Computed values

## As5Lu3O12 in R3
HSE06 results
V/N: 14.3 A^3/atom

## In16Se7S16F in Pm
HSEsol results
calculated band gap including spin-orbit coupling: 2.26 eV
ρ: 4.06 g/cm3
energy relative to competing phases: 69 meV atom⁻¹

## LiMg2S8TlZn4 in P-42m
r²SCAN+rVV10 results
heat of formation: -1.07 eV per atom

## CuSc7O12 in R-3, neutral O vacancy, O-rich
r2SCAN results
formation energy E_f: 2.43 eV

## gallium(III) sulfide (Ga2S3) in R3m
rev-vdW-DF2 results
barrier height for layer gliding: 1.99 meV/Å²
energy barrier for interlayer sliding at the more resistant gap if two exist: 1.99 meV/Å²

## Al2HgO6Si (010) in P2_1/c
r2SCAN results
surface energy σ: 0.89 J m⁻²

## SScSe in Pnma
r²SCAN+rVV10 results
V/N: 24.2 A^3/atom

## CoAu7Bi4Sb12 in R-3, (01-12) surface
the study of adsorption in HSE06+D4 (starting from r²SCAN's structures) results
energy of adsorption of COOH from the D4-corrected HSE06 hybrid functional: -0.84 eV
energy of adsorption of HCOO from the D4-corrected HSE06 hybrid functional: -1.11 eV
adsorption energy of COOH relative to that of HCOO at the HSE06-D4 level: 0.27 eV

## τ-MnAl in P4/mmm, (110) surface
r2SCAN results
surface energy σ: 1.79 J m⁻²

## Cu10MnS13Sb4Sr in Fmm2
HSE06 results
calculated VBM–CBM gap: 1.65 eV

## BaMg2N2 in P-3m1
a fit to the RPA's screening (on r²SCAN's bands) results
range-separation parameter: 1.28 Å⁻¹

## Bi2V4O13 in Cmc21
r²SCAN+rVV10 results
heat of formation: -2.22 eV per atom

## chalcopyrite copper gallium diselenide
r2SCAN results
r2SCAN high-frequency relative permittivity: 9.61
measured: electronic permittivity 7.3 (298 K, from refractive index squared)

## ordered Mg0.5Zn0.5P2 in P2_1/c
the study of doping limits (r²SCAN, against HSE06's band edges) results
p-type Fermi-level pinning energy above the valence-band maximum: -0.43 eV
depth of the n-type pinning level below the bottom of the conduction band: -0.29 eV

## TaPd10Cu4 in Immm
r2SCAN results
V/N: 14.2 A^3/atom

## B2BeC2 in Pmmn
GW (G0W0@r²SCAN) results
calculated VBM–CBM gap: 1.36 eV